Relaxed structures from a DFT study of Hf on Ga's site near the interface of amorphous Al2O3 on amorphous InGaZnO4

They can include metastable forms and reference structures, such as a clean host or a free molecule. Learned potentials proposed many of the starting structures, and made any amorphous part.

A periodic cell (Al52Ga19HfIn20O158Zn20, net moment 1 μB), relaxed in HSE06:
270
Lattice="11 0 0 0 11 0 0 0 25.6374" pbc="T T T"
O 7.638 9.504 0.121
O 0.246 9.9 0.172
Hf 8.207 3.678 0.379
In 2.627 4.018 0.487
O 5.673 7.417 0.612
Zn 6.846 0.131 0.707
Zn 3.482 0.555 0.66
Ga 5.698 5.595 1.03
In 9.414 9.06 1.048
O 6.132 3.083 1.088
In 3.548 7.643 1.057
O 1.386 7.742 1.084
O 9.057 5.284 1.198
O 3.869 5.494 1.202
In 0.011 6.142 1.206
O 3.106 2.263 1.607
O 3.313 9.836 1.583
O 0.416 0.89 1.706
O 9.149 2.603 1.736
Zn 0.085 2.833 1.651
Zn 1.423 9.726 1.801
O 0.987 4.451 2.167
O 5.777 0.266 2.327
O 9.682 7.549 2.53
O 8.795 10.547 2.468
Ga 5.874 2.081 2.573
O 6.405 5.592 2.785
Ga 10.358 0.278 3.084
Zn 8.484 5.881 3.057
O 4.31 7.715 3.06
Ga 2.887 2.048 3.424
O 0.421 9.726 3.494
In 4.27 9.885 3.479
O 1.083 6.702 3.64
Zn 8.919 2.829 3.661
O 7.214 2.015 3.816
O 4.651 2.686 3.833
Zn 5.049 4.695 3.965
Ga 1.386 4.866 3.971
Ga 10.785 7.98 3.962
O 2.916 0.368 4.099
In 7.407 10.887 4.177
O 1.652 3.002 4.343
O 9.364 4.553 4.295
Zn 2.897 7.117 4.255
In 6.014 7.347 4.328
O 6.026 9.396 4.429
O 10.163 1.425 4.5
O 3.25 5.181 4.541
O 7.918 6.881 4.971
Zn 1.627 10.207 5.038
O 2.974 8.833 5.117
Ga 5.718 2.416 5.516
O 6.221 4.205 5.489
O 8.786 10.061 5.513
Zn 0.175 2.973 5.706
O 10.652 8.094 5.75
O 6.569 0.877 5.944
O 0.908 4.936 5.882
In 8.282 4.993 5.987
O 5.058 6.841 6.144
In 2.825 4.078 6.399
In 9.805 0.539 6.51
O 4.147 2.35 6.573
In 8.676 8.225 6.584
O 0.854 10.749 6.745
Zn 0.301 6.542 6.757
In 3.862 8.309 6.944
O 9.738 2.622 7.025
Zn 2.748 0.961 7.132
O 1.515 2.571 7.206
O 4.153 10.408 7.308
Zn 5.661 5.432 7.421
O 9.405 6.307 7.384
O 1.747 7.707 7.635
In 6.376 10.822 7.682
O 7.423 4.442 7.801
O 7.07 8.817 7.811
Ga 0.839 9.323 7.947
O 4.026 4.51 8.029
O 8.449 0.429 8.148
In 8.095 2.556 8.503
Ga 4.431 2.73 8.574
O 6.09 1.889 8.659
O 10.152 9.068 8.684
In 0.257 3.04 8.836
Zn 8.554 5.52 9.034
O 4.209 8.338 9.04
O 3.339 1.194 9.131
Ga 3.892 10.236 9.202
O 5.948 6.126 9.313
O 1.99 9.79 9.38
O 10.963 1.12 9.591
O 9.431 3.791 9.638
Zn 2.283 7.614 9.602
In 6.312 8.159 9.66
O 5.698 10.393 9.81
O 1.698 3.915 10.021
In 9.374 10.906 9.982
Zn 1.669 0.53 10.17
Ga 10.01 7.912 10.188
O 8.356 7.055 10.258
O 4.543 3.44 10.395
Ga 4.727 5.298 10.39
O 0.523 6.948 10.435
Zn 6.142 1.245 10.569
O 8.092 1.479 10.603
O 3.241 6.428 10.786
Ga 2.885 3.026 11.192
O 9.77 9.378 11.354
In 1.245 5.352 11.615
In 9.19 2.838 11.706
O 2.184 1.435 11.75
O 3.387 9.353 11.888
Zn 7.559 6.257 11.984
Ga 4.238 7.519 12.01
O 5.9 8.486 11.979
O 5.46 5.932 12.059
O 10.943 3.719 12.189
O 5.266 1.217 12.263
O 8.132 4.499 12.427
Zn 5.005 10.329 12.418
O 2.851 4.257 12.529
O 10.147 1.148 12.854
Ga 0.974 1.299 13.115
Ga 9.798 8.916 13.145
O 8.305 7.732 13.246
Zn 4.36 4.898 13.448
Ga 2.284 9.101 13.359
O 3.268 7.336 13.538
O 0.551 8.257 13.471
Ga 5.938 2.035 13.723
O 0.622 5.581 13.7
Ga 6.691 8.422 13.776
O 7.786 2.181 13.852
Al 0.003 3.982 13.935
O 1.538 10.756 13.938
O 5.875 3.838 14.048
Al 7.764 4.042 14.087
O 6.255 10.172 14.087
O 1.012 2.615 14.376
O 9.492 9.91 14.641
Al 0.659 6.96 14.697
In 9.301 1.034 14.819
O 9.482 3.857 14.866
O 7.473 5.556 15.064
O 3.108 9.216 15.133
O 5.741 7.586 15.231
Al 3.653 7.492 15.343
O 5.308 1.432 15.399
O 4.132 5.681 15.374
O 10.213 7.214 15.654
Al 1.946 10.43 15.669
Al 6.183 10.914 15.679
Al 5.832 5.649 15.833
O 1.988 6.753 15.79
O 3.07 3.391 15.881
Al 1.396 2.526 16.134
Al 2.49 5.043 16.146
Al 8.647 6.466 16.07
Al 9.834 8.949 16.113
O 7.816 0.286 16.243
O 2.23 0.991 16.329
Al 4.588 2.733 16.444
O 0.704 4.256 16.41
O 8.183 8.211 16.383
O 0.481 9.643 16.384
O 10.526 1.866 16.459
Al 9.836 3.568 16.69
O 5.737 4.069 16.798
O 5.533 9.736 16.8
Al 6.496 8.186 16.926
O 8.064 2.787 17.24
O 8.914 5.121 17.22
O 3.974 7.66 17.312
O 6.635 6.359 17.375
Al 7.276 4.298 17.629
O 2.727 10.152 17.718
Al 7.881 1.139 17.78
Al 4.195 9.307 17.846
O 2.593 5.207 17.915
O 4.272 1.901 17.955
O 1.529 2.524 18.123
Al 0.993 9.556 18.089
Al 2.619 1.025 18.166
Al 2.751 6.875 18.353
O 10.272 3.47 18.535
Al 1.11 4.305 18.496
O 10.169 9.055 18.504
O 1.369 7.92 18.565
O 6.465 0.519 18.659
O 9.307 0.79 18.75
Al 10.871 1.775 18.673
O 6.707 8.469 18.711
O 0.835 0.173 18.841
O 0.081 5.724 18.86
Al 7.19 6.763 19.135
Al 9.437 5.017 19.224
Al 10.675 7.403 19.242
O 7.441 4.72 19.341
O 8.921 6.811 19.338
Al 5.082 1.462 19.484
O 4.549 9.342 19.634
Al 9.48 10.265 19.609
Al 6.371 9.951 19.78
O 3.346 0.812 19.914
O 3.464 6.744 19.977
O 1.814 4.259 20.322
O 5.94 2.815 20.423
O 5.949 6.378 20.36
O 0.415 1.882 20.476
O 7.998 10.111 20.461
Al 0.934 0.173 20.711
Al 4.849 7.751 20.737
Al 6.141 4.626 20.774
O 1.983 9.703 20.795
O 5.633 0.353 20.922
O 9.731 4.675 20.955
Al 2.926 5.443 21.035
O 0.092 7.439 20.963
Al 3.668 10.347 20.959
O 10.409 10.34 21.059
Al 1.25 3.021 21.449
O 6.198 8.768 21.445
O 4.356 4.543 21.645
Al 6.588 1.716 21.713
Al 1.623 8.131 21.729
Al 0.043 5.758 21.778
O 3.606 8.355 21.955
O 1.828 6.281 22.139
Al 7.621 9.546 22.076
O 8.227 2.32 22.253
O 7.138 4.817 22.325
Al 8.854 4.191 22.433
O 0.987 0.39 22.521
O 2.639 2.457 22.492
O 0.404 3.973 22.643
O 3.821 10.939 22.721
Al 10.605 10.17 22.831
Al 4.121 3.313 22.891
O 9.067 9.03 22.939
O 7.12 0.073 23.017
O 9.789 5.971 23.039
O 5.549 2.236 23.097
O 0.736 8.789 23.241
Al 2.428 0.853 23.281
O 5.004 6.548 23.514
Al 4.131 8.017 23.588
Al 5.352 10.914 23.616
Al 8.441 1.261 23.684
Al 6.529 5.825 23.66
Al 9.293 7.453 23.749
O 9.935 0.418 24.096
O 7.57 7.201 24.131
O 5.389 9.211 24.133
O 9.235 3.758 24.24
Al 0.041 3.936 24.332
O 4.093 3.422 24.669
O 2.83 8.136 24.732
O 2.096 0.591 24.945
Al 5.646 2.487 25.005
Al 1.025 8.389 24.984
O 7.49 1.835 25.062
Al 6.57 8.312 25.084
O 5.155 0.739 25.202
O 6.605 4.833 25.151
O 1.01 5.093 25.228
O 10.254 7.631 25.231
O 0.382 2.526 25.314
Al 0.366 0.722 25.439

A periodic cell (Al104Ga39HfIn40O316Zn40, charge +1), relaxed in HSE06:
540
Lattice="11 11 0 -11 11 0 0 0 25.6374" pbc="T T T"
O -3.399 9.396 0.204
O 7.629 9.556 0.179
O 0.221 9.895 0.216
O 0.28 20.903 0.221
Ga -2.651 3.729 0.271
Hf -2.811 14.658 0.398
In 2.622 3.97 0.476
In 2.622 14.998 0.52
O -5.285 7.169 0.64
Zn 6.903 11.274 0.646
Zn 3.508 11.59 0.646
O 5.672 7.447 0.658
Zn -4.195 11.057 0.684
Zn -7.461 11.487 0.682
O -1.981 5.305 1.041
Ga -5.313 16.62 1.032
Ga -5.291 5.301 1.101
In -0.007 6.117 1.132
In -7.398 7.533 1.083
In 3.531 7.631 1.061
O 1.374 7.741 1.098
In -1.588 9.027 1.091
O -4.857 14.04 1.077
O 1.403 18.695 1.109
In -1.58 20.09 1.055
O 3.86 5.479 1.198
O 5.811 14.24 1.193
O -1.951 16.267 1.235
In -0.01 17.132 1.19
O 3.856 16.419 1.333
O -1.888 2.67 1.602
Zn 0.019 2.873 1.593
O -7.66 9.749 1.58
O 3.318 9.859 1.587
O -7.829 13.22 1.597
O 2.994 13.233 1.641
O 0.437 0.948 1.716
Zn 0.057 13.825 1.69
Zn -9.537 9.626 1.822
Zn 1.433 9.738 1.813
O 0.384 11.878 1.757
O -1.886 13.593 1.787
O 0.988 4.446 2.141
O -5.334 11.247 2.235
O 0.923 15.46 2.22
O 5.825 11.297 2.323
O -1.325 7.476 2.53
O 8.849 10.565 2.501
O -1.298 18.558 2.537
O -2.192 10.476 2.581
Ga -5.139 13.026 2.553
Ga 5.837 13.115 2.582
O -4.604 16.599 2.8
O -4.579 5.568 2.877
Zn -2.533 5.756 2.897
O -6.639 7.696 3.1
O 4.306 7.721 3.059
Ga 10.416 11.296 3.088
Zn -2.498 16.859 3.067
Ga -0.632 11.255 3.152
Ga -8.082 13.012 3.398
Zn -2.113 2.852 3.513
O 0.422 9.681 3.506
In -6.679 9.863 3.457
In 4.289 9.895 3.462
Ga 2.859 13.025 3.454
O 0.457 20.733 3.505
O 1.118 6.681 3.645
Zn -2.119 13.772 3.701
O 1.112 17.716 3.721
O -3.823 12.915 3.836
O 7.199 13.051 3.811
O -6.324 13.661 3.838
Ga 1.421 4.848 3.928
O 4.615 13.663 3.884
Ga -0.213 7.916 3.95
Zn -5.929 15.657 3.96
Zn 5.022 15.687 4.006
Ga 1.361 15.865 4.004
Ga -0.196 18.99 3.962
In 7.41 10.914 4.13
O -8.042 11.34 4.092
O 2.914 11.345 4.133
O -1.689 4.553 4.248
O 1.71 2.985 4.328
Zn 2.91 7.109 4.258
In -4.92 7.344 4.344
In 6.022 7.343 4.281
In -3.482 10.854 4.337
O -1.67 15.503 4.327
Zn 2.944 18.102 4.295
O -4.913 9.409 4.413
O 6.052 9.393 4.396
O 1.635 13.989 4.379
O -0.84 1.464 4.483
O 3.279 5.171 4.526
O -0.881 12.377 4.586
O 3.226 16.157 4.585
O -3.077 17.878 4.946
Zn 1.625 10.145 5.032
Zn -9.326 10.194 5.037
O -3.075 6.927 5.12
O -7.984 8.83 5.14
O 3.01 8.815 5.13
O 8.775 10.079 5.501
Ga -5.234 13.368 5.509
Ga 5.705 13.402 5.522
O -4.752 15.168 5.484
O 6.187 15.197 5.54
Zn 0.178 2.94 5.655
O -0.301 8.05 5.736
O -2.164 10.065 5.734
Zn 0.139 13.897 5.702
O 0.91 4.881 5.832
O -0.36 19.104 5.752
O 6.58 11.873 5.931
O 0.864 15.899 5.915
In -2.719 5.001 5.966
In -2.743 16.004 5.99
O -5.949 6.828 6.13
O 5.114 6.823 6.125
O -4.313 11.899 6.067
In 2.835 4.011 6.325
In 2.795 15.029 6.401
In 9.805 11.54 6.494
O -6.823 13.307 6.544
In -2.333 19.235 6.549
O 4.14 13.31 6.593
Zn 0.343 6.488 6.721
In -2.232 8.193 6.721
O -10.15 10.731 6.721
Zn 0.294 17.542 6.737
O 0.911 10.706 6.76
In -1.145 11.488 6.787
In 3.911 8.275 6.936
O -1.232 2.602 7.032
In -7.092 8.311 6.957
Zn -8.216 11.93 7.117
Zn 2.758 11.909 7.111
O -1.253 13.583 7.109
O 1.532 2.528 7.167
O 1.504 13.524 7.21
O -6.803 10.398 7.325
O 4.194 10.369 7.301
Zn -5.346 5.388 7.39
O -1.523 6.215 7.387
Zn -5.35 16.406 7.421
O -1.62 17.325 7.368
O 1.824 7.628 7.598
O 1.745 18.698 7.627
In 6.388 10.815 7.663
O -3.548 4.426 7.794
O 7.072 8.804 7.782
In -4.539 10.82 7.795
O -3.571 15.442 7.81
O -3.925 8.798 7.865
Ga 0.881 9.225 7.893
Ga 0.842 20.316 7.93
O 4.004 4.487 7.969
O 4.008 15.481 8.019
O 8.455 11.42 8.141
O -2.514 11.418 8.425
O -0.82 8.876 8.49
In 8.107 13.549 8.507
Ga -6.586 13.728 8.54
In -2.915 13.573 8.559
Ga 4.428 13.701 8.568
O -4.922 12.911 8.663
O 6.098 12.881 8.661
O -0.84 20.076 8.678
In 0.27 3.018 8.792
In 0.256 14.045 8.828
Zn -2.4 5.482 9.029
O 4.238 8.308 9.033
Zn -2.462 16.559 9.024
O -6.782 8.327 9.055
O 3.361 12.138 9.106
O -7.658 12.193 9.11
Ga -7.095 10.226 9.21
Ga 3.914 10.195 9.194
O -5.078 6.1 9.281
O 5.945 6.105 9.314
O 1.998 9.73 9.342
O -9 9.78 9.357
O -0.017 1.094 9.528
O -0.025 12.072 9.467
O -1.538 3.764 9.642
Zn 2.276 7.569 9.584
In 6.323 8.149 9.638
O -1.54 14.859 9.65
Zn 2.268 18.595 9.589
In -4.685 8.119 9.678
O 5.735 10.365 9.788
O -5.319 10.422 9.866
O 1.672 3.915 10.007
In 9.389 10.922 9.981
O 1.656 14.923 10.044
Ga -1.005 7.927 10.093
Zn -9.319 11.524 10.137
Zn 1.683 11.503 10.074
O -2.649 7.039 10.223
O -2.667 18.104 10.24
Ga -0.991 18.931 10.184
Ga 4.726 5.296 10.414
O 0.498 6.948 10.412
O -6.475 14.439 10.372
O 4.504 14.427 10.383
Ga 4.699 16.284 10.357
O 0.497 17.936 10.423
In -1.599 11.211 10.455
Zn 6.161 12.221 10.562
Zn -4.956 12.353 10.573
O 8.107 12.486 10.592
O -3.02 12.729 10.684
O 3.241 6.428 10.781
O 3.214 17.407 10.777
Ga 2.863 3.039 11.182
Ga 2.859 14.031 11.198
O -1.254 9.361 11.293
O -1.236 20.396 11.341
In 1.193 5.34 11.607
In 1.206 16.347 11.645
In -1.791 2.835 11.73
O -8.822 12.433 11.711
O 2.16 12.415 11.67
In -1.839 14.063 11.725
O -7.603 9.342 11.857
O 3.403 9.367 11.852
O -5.559 5.92 12.025
Zn -3.44 6.254 11.963
Ga -6.773 7.505 11.987
Ga 4.238 7.524 12.002
O -5.093 8.464 11.953
O 5.912 8.479 11.989
Zn -3.485 17.377 12.002
O 5.443 5.937 12.069
O 5.263 12.218 12.24
O -0.046 3.7 12.255
O -5.771 12.221 12.279
O -0.04 14.696 12.313
O -2.878 4.502 12.398
Zn -5.978 10.322 12.364
Zn 5.002 10.334 12.431
O 2.848 4.274 12.51
O -0.905 12.022 12.527
O -2.897 15.645 12.47
O 2.819 15.231 12.561
O -0.861 1.098 12.814
Ga 0.901 12.255 12.977
Ga 0.963 1.279 13.071
Ga -1.198 8.9 13.096
Ga -1.195 19.976 13.147
O -2.697 7.742 13.216
Ga -8.701 9.109 13.341
Ga 2.284 9.111 13.32
O -2.692 18.798 13.259
O 0.546 8.266 13.426
Zn 4.357 15.891 13.428
Zn 4.35 4.891 13.467
O 3.262 7.372 13.527
O 3.265 18.34 13.52
O 0.548 19.295 13.456
O 0.609 5.61 13.662
Ga -5.037 13.03 13.708
Ga 5.939 13.039 13.701
O 0.576 16.633 13.668
Ga -4.31 8.424 13.764
Ga 6.692 8.462 13.808
O -3.177 13.209 13.778
O 7.787 13.181 13.799
O -9.435 10.759 13.912
O 1.498 10.751 13.871
Al 0.062 3.995 14.035
O -5.121 14.827 14.041
O 5.879 14.845 14.032
Al -3.233 4.048 14.062
O -4.733 10.178 14.065
O 6.241 10.207 14.096
Al 0.053 15.015 14.113
Al -3.266 15.099 14.103
O 1.025 2.552 14.347
O 0.839 13.425 14.348
O -1.492 9.962 14.564
O 9.498 9.954 14.65
Al 0.653 6.981 14.664
Al 0.645 18 14.683
O -1.539 3.815 14.846
In -1.689 12.075 14.763
In 9.308 12.077 14.812
O -1.586 14.852 14.875
O -3.517 5.567 15.04
O -7.879 9.222 15.118
O 3.092 9.254 15.107
O -3.553 16.61 15.081
O -5.259 7.587 15.212
Al -7.351 7.494 15.329
Al 3.636 7.531 15.34
O 5.735 7.634 15.253
O 4.127 5.72 15.358
O -5.657 12.451 15.39
O 5.304 12.458 15.38
O 4.126 16.681 15.355
O -0.803 7.251 15.601
Al -9.035 10.446 15.648
Al 1.91 10.454 15.613
Al -4.807 10.918 15.665
Al 6.179 10.951 15.694
O -0.789 18.252 15.659
O 3.087 3.421 15.843
Al -5.165 5.659 15.805
O 1.976 6.788 15.765
O 3.051 14.381 15.814
O 1.982 17.768 15.764
Al -5.184 16.731 15.868
Al -1.176 8.987 16.044
O 0.669 15.255 16.038
Al 1.423 2.538 16.093
Al 2.461 5.065 16.107
Al -2.359 6.494 16.055
Al 1.375 13.509 16.079
Al 2.451 16.035 16.081
Al -2.36 17.511 16.076
Al -1.161 19.991 16.121
O 0.685 4.277 16.152
O -3.167 11.319 16.209
O 7.815 11.333 16.24
O -2.819 8.256 16.344
O -8.742 12.007 16.31
O 2.213 11.992 16.311
O 8.183 8.258 16.386
O 0.459 9.673 16.363
Al -6.388 13.775 16.408
Al 4.581 13.76 16.416
O 0.495 20.674 16.37
O -0.452 1.883 16.471
O -0.519 12.876 16.48
Al -1.151 3.59 16.668
Al -1.225 14.573 16.682
O -5.461 9.74 16.785
O 5.528 9.773 16.817
O -5.263 15.128 16.793
O 5.744 15.09 16.782
Al -4.495 8.198 16.915
Al 6.508 8.242 16.954
O -2.055 5.152 17.199
O 8.091 13.823 17.243
O -2.088 16.157 17.22
O -4.331 6.374 17.346
O -7.033 7.654 17.296
O 3.959 7.688 17.303
O -2.955 13.824 17.264
O -4.367 17.414 17.403
Al -3.711 4.331 17.612
Al -3.737 15.348 17.644
O -8.253 10.172 17.703
O 2.721 10.179 17.723
Al -6.802 9.302 17.834
Al -3.11 12.156 17.76
Al 7.896 12.175 17.787
O 2.545 5.229 17.876
Al 4.183 9.333 17.859
O -6.698 12.944 17.918
O 4.269 12.936 17.931
O 2.496 16.194 17.856
O 1.555 2.581 18.07
Al 0.988 9.585 18.074
Al -8.353 12.06 18.133
Al 2.614 12.053 18.147
O 1.512 13.58 18.054
Al 1.004 20.593 18.073
Al 2.717 17.865 18.311
Al 2.745 6.892 18.35
O -0.668 3.517 18.503
O -0.812 9.084 18.531
O -0.695 14.523 18.498
O 1.367 18.95 18.54
O -0.822 20.108 18.512
Al -0.103 1.796 18.629
Al 1.159 4.315 18.616
O 1.379 7.955 18.573
O -4.522 11.529 18.637
Al -0.138 12.794 18.637
O -4.292 8.474 18.7
O 6.736 8.524 18.733
O 6.478 11.566 18.661
O 9.332 11.824 18.747
Al 1.132 15.298 18.654
O -10.122 11.208 18.827
O 0.838 11.209 18.823
O -1.701 11.816 18.756
O 0.123 5.752 18.89
O 0.108 16.75 18.907
Al -3.798 6.768 19.134
Al -1.535 5.051 19.206
Al -1.56 16.064 19.219
Al -3.796 17.817 19.162
Al -0.307 18.451 19.248
O -3.54 4.753 19.324
O -2.06 6.836 19.328
Al -0.304 7.438 19.268
O -2.058 17.856 19.324
Al -5.883 12.515 19.446
O -3.547 15.772 19.351
Al 5.092 12.52 19.475
O -6.449 9.357 19.63
O 4.549 9.372 19.64
Al -1.514 10.291 19.617
Al 9.48 10.31 19.636
Al -4.622 9.963 19.767
Al 6.375 9.998 19.802
O -7.626 11.883 19.874
O 3.32 11.893 19.896
O 3.441 17.727 19.928
O 3.485 6.756 19.961
O 1.902 4.252 20.334
O -5.058 6.39 20.344
O 0.469 1.916 20.442
O 5.969 6.428 20.39
O 0.42 12.92 20.442
O 5.968 13.823 20.441
O -5.04 13.854 20.412
O 1.832 15.238 20.364
O -3 10.099 20.461
O 7.996 10.208 20.5
Al -6.176 7.751 20.718
Al -10.035 11.198 20.707
Al 0.951 11.209 20.705
Al 4.857 7.803 20.751
O -8.94 9.752 20.833
O 2.033 9.764 20.831
Al 6.143 15.63 20.776
Al -4.835 15.671 20.804
O -1.221 4.703 20.934
Al -7.267 10.456 20.912
O -5.369 11.385 20.892
O 5.562 11.378 20.897
O -1.274 15.718 20.948
O 0.107 7.464 20.996
Al 3.721 10.467 20.956
Al 2.921 16.468 21.049
O 0.11 18.509 20.968
Al 2.969 5.481 21.059
O -0.576 10.363 21.06
O -0.557 21.371 21.067
Al 1.331 3 21.455
O -4.835 8.788 21.453
O 6.209 8.827 21.459
Al 1.222 14.011 21.5
O 4.352 15.572 21.63
O 4.391 4.584 21.676
Al 1.662 8.169 21.747
Al -4.42 12.749 21.712
Al 0.078 5.766 21.793
Al 6.596 12.7 21.789
Al 0.01 16.823 21.774
Al 1.65 19.166 21.761
O -7.404 8.198 21.997
O 3.612 8.326 21.986
O 1.845 6.297 22.141
Al -3.371 9.507 22.068
Al 7.596 9.668 22.13
O 1.784 17.264 22.142
O 8.256 13.365 22.226
O -3.817 4.842 22.288
O -2.765 13.293 22.263
Al -2.123 4.193 22.376
O -3.833 15.845 22.351
O -9.988 11.455 22.52
O 0.971 11.457 22.518
O -8.284 13.433 22.489
O 2.623 13.5 22.537
Al -2.114 15.206 22.451
O 0.486 3.98 22.616
O -7.13 10.891 22.707
O 0.305 14.939 22.659
Al -0.386 10.176 22.826
O 3.827 10.991 22.753
O -1.928 8.971 22.921
Al -6.84 14.343 22.913
Al 4.112 14.372 22.913
Al -0.389 21.248 22.857
O 9.063 9.131 22.982
O -3.894 11.006 23.035
O 7.029 11.173 23.005
O -1.226 17.043 23.03
O -1.189 5.891 23.086
O -5.399 13.31 23.098
O 5.571 13.372 23.116
O 0.766 8.831 23.255
Al -8.516 11.827 23.287
Al 2.415 11.88 23.306
O 0.756 19.847 23.268
O -5.971 6.405 23.613
O 5.035 6.573 23.587
Al -6.863 7.862 23.62
Al 4.149 8.037 23.62
Al -5.631 10.744 23.633
Al -4.427 5.713 23.705
Al 5.344 10.973 23.688
Al -2.578 12.212 23.679
Al -4.431 16.858 23.699
Al -1.706 7.403 23.757
Al 8.671 12.689 23.833
Al -1.711 18.525 23.754
O -1.083 11.373 24.1
O -1.667 3.517 24.176
O -3.406 7.104 24.171
O -5.613 9.067 24.198
O 5.372 9.259 24.193
O 10.001 11.537 24.16
O -3.421 18.261 24.172
Al 0.12 3.915 24.301
O -1.793 14.809 24.265
Al 0.013 14.904 24.362
O -6.89 14.397 24.689
O 4.06 14.509 24.68
O 2.83 8.146 24.751
O 2.836 19.03 24.76
O -8.839 11.512 24.946
Al 1.027 8.404 24.996
O 2.069 11.592 24.967
Al -5.346 13.429 24.987
Al 5.716 13.696 25.03
Al 1.046 19.386 25.004
O -4.305 4.572 25.097
Al 6.566 8.36 25.134
O -5.828 11.674 25.147
O -3.493 12.798 25.071
O 1.034 5.115 25.193
O -0.731 7.638 25.218
Al -4.428 8.158 25.157
O 5.172 11.872 25.227
O 7.501 12.975 25.169
O -4.365 15.875 25.2
O -0.736 18.655 25.241
O 0.601 2.557 25.312
O 0.997 16.047 25.254
O 0.295 13.494 25.352
Al 0.449 0.734 25.472
Al 0.34 11.704 25.474
